| formula | space group | functional | magnetic moment per atom [Bohr magnetons per atom] |
|---|---|---|---|
| HfLaCsO4 | P4/nmm, No. 129 | DFT (r2SCAN) | 0.00 |
| trigonal tellurium | P3_121, No. 152 | DFT (PBE) | 0.00 |
| MnBaAs2 | P2_1/m, No. 11 | DFT (r2SCAN) | 0.00 |
| Cu2PbO2 | P2_1/c, No. 14 | DFT (r2SCAN) | 0.00 |
| ThLu2SrO6 | Pmc2_1, No. 26 | DFT (r2SCAN) | 0.00 |
| sinoite (disilicon dinitride oxide) | - | DFT (r2SCAN) | 0.00 |
| KCs4F5 | I4/m, No. 87 | DFT (r2SCAN) | 0.00 |
| VNaSb | Pmma, No. 51 | DFT (r2SCAN) | 0.00 |